Crystal; Symmetry; System; Theory; Result
BaSrPb4Te6; No. 12; uniaxial [010] strain of -1.2%; rev-vdW-DF2; calculated direct band gap 1.170 eV
BSi2As; No. 122; -; PBEsol; lowest optical phonon frequency at Γ (imaginary shown as negative) 143.0 cm⁻¹